Experiment gives CoCr0.25Ga0.75 (alloy) a saturation moment per atom of 0.35 μB (0 K, quenched, bulk magnetic measurements). tetragonal CrCo₄Ga₃ in P4/mmm was studied in HSE06, where its total magnetic moment per atom equals 0.71 μ_B/atom.